Computed values

PBEsol on HSE06 geometries predicts that the Ca-N pair (Ca(Al)–N(O)) in sapphire (alumina) (charge +1, spin 1/2, about C1 symmetry, nucleus: Al with 6 O at 1.83 to 2.01 Å, 2.63 Å from the atom with the most spin) (remark: this charge is never the stable one) has a quadrupole coupling eQVzz/h of ²⁷Al of 1.64 MHz and a net spin on the atom (in its Voronoi cell) of 0.006 electrons.
HSE06 on r2SCAN geometries predicts that a Zn atom (bonded to 5 O; 3.41 Å from the defect) at an O vacancy with one H 3.9 Å away (charge -1; as H on metal; the missing O was bonded to 1 In and 3 Zn; the metals nearest to the vacant site are Zn at 1.5 Å, Zn at 1.7 Å, Zn at 1.8 Å, Zn at 2.6 Å and Zn at 2.9 Å) in amorphous InZnO_x (In/Zn = 1/3) (remark: such values missed their lab check; a learned potential made the glass; metals trap two of the electrons, and in HSE06 such forms are almost never as stable as charge +1) has a quadrupole coupling C_Q of ⁶⁷Zn of 10.2 MHz.
PBEsol on r2SCAN geometries predicts that Al substituting for Ti at the I2 intrinsic stacking fault on (0001) in titanium (P6₃/mmc) (remark: not checked against measurements) has a segregation energy (on the site nearest the fault plane, negative if bound) of -0.205 eV.
r2SCAN+rVV10 + harmonic transition-state theory on rescaled rev-vdW-DF2 geometries and vibrations gives outward migration of O at the C54-phase TiSi₂(131) surface with mixed Si/Ti termination (axes a < b < c, the most weakly bound atom of an adsorbed layer of 9.5 O atoms/nm² (7 per cell), with the others left on the surface, from its most stable site up to 2.15 Å deep to that on the surface) (remark: not checked against measurements) a log10 of the rate constant in s⁻¹ (200 °C) of 4.8, a log10 of the rate constant in s⁻¹ (300 °C) of 6.2 and a log10 of the rate constant in s⁻¹ (400 °C) of 7.3.
PBEsol on r2SCAN+rVV10 geometries gives a free-standing (100) slab of antipolar orthorhombic (Pbca) ZrO₂ with 6 cation layers (hkl in the 10.1 × 5.3 × 5.1 Å cell setting, 2 H₂O/27 Å² adsorbed on each face) (remark: the same calculation in r2SCAN+rVV10 missed its lab check; the bare film is only metastable) an energy change from the bare film (per H2O taken up, negative if favorable) of -1.564 eV.
r2SCAN with half a core hole predicts that an O atom (of a hydroxyl; neighbours Ga at 1.83 Å (which has 4 O), Zn at 2.00 Å (4 O); H at 1.035 Å; 1.04 Å from the defect) at interstitial H (charge +1; as a hydroxyl; nearest metals Ga at 2.3 Å, Zn at 2.3 Å, Ga at 2.4 Å, Ga at 2.6 Å and Zn at 2.8 Å) in amorphous Ga-Zn oxide (Ga:Zn = 1:1) (1 eV broadening, energy scale calibrated to ZnO's measured peak) (remark: not checked against measurements; a learned potential made the glass) has a peak cross-section of the O K-edge absorption (1st of 3 peaks) of 1.09 Mb, a peak cross-section of the O K-edge absorption (2nd of 3 peaks) of 1.61 Mb and a peak cross-section of the O K-edge absorption (3rd of 3 peaks) of 0.47 Mb.
DD-PBE0 predicts that a single H trapped at an O vacancy in amorphous In–Sc–O with an In:Sc cation ratio of 5:1 (Fermi level at the conduction-band minimum, relative to ½O₂ and ½H₂) (remark: a learned potential made the glass; not checked against measurements) has a standard deviation over sites of the formation energy (charge +1) of 0.25 eV.
r2SCAN gives Ga diffusion via vacancies in zirconium diboride (P6/mmm) (Zr-site substitutional–vacancy pair, vacancy also on the Zr site) (remark: not checked against measurements; activation energies built on it missed their lab check) a migration barrier (within the (001) plane) of 4.72 eV, a upper bound on the migration barrier (in all three dimensions) of 8.67 eV and a top of the highest hop in which the guest moves (above the lowest guest-vacancy pair) of 4.72 eV.